Simulation summary

With r²SCAN+rVV10, we obtain for a (010)-oriented Ga2V2O7 surface [#12] (8.5-Å-thick slab) a valence band maximum below the vacuum level of 5.17 eV.
Calculations on a film with its surfaces parallel to the (100) planes of Ta5Ga3 (thickness of about 10 Å, with substitution of the outermost Ga by In) with LDA yield a calculated band gap of 0.00 eV.
Calculations on Zr substituting for Al (6-fold site) in δ-Al3Ni2 [P-3m1] (1 in 18) with HISS yield a density of states within about 0.4 eV of the Fermi energy of 0.232 states/eV per atom.
With vdW-DF-cx, we obtain for In2Sb2S3Te3 [R3m] a calculated maximum gap around the Fermi energy of 0.214 eV and a calculated highest occupied to lowest unoccupied eigenvalue gap of 0.214 eV.
With SevenNet-l3i5 (machine-learned potential), we obtain for ZrRhZnIn [#216] a formation energy per atom of -0.49 eV/atom.
With HSE06, we obtain for a (001)-oriented CaSn2Bi2 surface [#63] (6.9-Å-thick slab) a work function Φ of 3.75 eV.
Calculations on a (100)-oriented double perovskite Sr2CoOsO6 surface [#87] (5.5-Å-thick slab) with HSE06 (remark: doubtful: the cells may be in different spin or electronic states, so their differences needn't come from the stated change) yield a valence band maximum below the vacuum level of 4.69 eV.
Calculations on a lithium substitutional on copper (Li_{Cu}) in NiCuAl2 [#225] (1 out of 8) with r²SCAN yield a lattice parameter along the a axis of 5.813 angstrom, a mean distance between the dopant and its 8 nearest neighbours of 2.521 angstrom and a ΔV/V (per-atom volumes) of 0.177 %.